Simulation summary

- Cl at the Σ11 [11̄0] symmetric tilt grain boundary with (113) boundary plane in fcc Ir, with 1.17 solute atoms per square nanometre: RPBE (remark: the same calculation in r2SCAN missed its lab check) ΔE_seg of the lowest-energy segregation site vs. the most stable bulk Ir site (negative = favourable) -1.11 eV
- dissociation of adsorbed cyclo[CH(O)CHCHCHCHCH] into adsorbed C₆H₆ and O on the Mo(321) surface: harmonic transition-state theory on RPBE//rev-vdW-DF2 log₁₀ of the forward rate constant kf (s⁻¹) at 200 °C 11.7, log₁₀ of the forward rate constant kf (s⁻¹) at 300 °C 12.0, log₁₀ of the forward rate constant kf (s⁻¹) at 400 °C 12.3, log10 of the reverse rate coefficient in s⁻¹ per surface site at 300 °C, for unit coverages of the reacting species -2.2
- CHCHCH adsorbed on the Rh(211) surface: rev-vdW-DF2 (remark: this method missed its lab check) formation energy (reference species: CH₄(g), H₂(g)) 2.35 eV
- an extra Zn atom in amorphous Ta36Si14N50, relaxed from the largest voids, mean over sites: r2SCAN (remark: a learned potential made the glass) net Bader charge on Zn at the saddle point of the lowest-barrier jump 0.62 e, volume assigned to zinc by Bader partitioning at the transition state of the lowest-activation-energy hop 12.0 Å^3, Zn magmom at the transition state of the easiest hop 0.0 Bohr magnetons, nearest-neighbor distance of Zn at the saddle point of the lowest-barrier hop 2.00 Å
- wurtzite-structure GaN with 8.33% of its cation sites occupied by Y, Ga₄₄Y₄N₄₈ SQS (one configuration), (0001) film strained biaxially by -1%, homogeneous +P to -P or reverse switching through the layered hexagonal structure: HSE06 on r2SCAN+rVV10 geometries (remark: not checked against measurements) transition-state energy for polarization switching, relative to the initial polar state 548.2 meV per formula unit
- self-trapped hole center in the peroxide configuration (q = +2) in a low-density (5.24 g/cm³) a-InGaZnO₄ model, within a few Å of an O site at EV, initially d(O–Ga) = 1.81 Å and d(O–Zn) = 1.93, 1.95 Å: r2SCAN (remark: a learned potential made the glass; not checked against measurements, and a related check on crystals missed; one site in one model; the holes would rather be in the valence band) E_CBM - E(2+/0) 1.78 eV, E(2+/0) - E_VBM -0.43 eV
- the gas-phase reaction Sc(Me-amd)Cp2 → Sc(CH3)Cp2 + CH3NCNCH3, Me-amd: N,N'-dimethylacetamidinate: PBE0-D3(BJ) (remark: a bond opens before this saddle, over an unknown barrier) magnitude of the imaginary frequency at the transition state 312 cm-1, C–C separation in the transition state of the bond undergoing scission 2.305 Å, Sc-N bond length in the transition state (breaking bond) 3.892 Å, length of the forming Sc-C bond in the transition state 2.302 Å
- amorphous SiO₂ with 4.1 OH per 100 Å² of surface, reaction HexSH → C6H13S* + H* (by S-H scission, opening one of the surface's Si-O bonds; HexSH = hexanethiol), A = 1.45 nm² per cell: rev-vdW-DF2//r2SCAN+rVV10 (remark: not checked against measurements; one patch of a glass that a learned potential made; the slab has a lower form) energy change of reaction from isolated reactants to adsorbed products -0.17 eV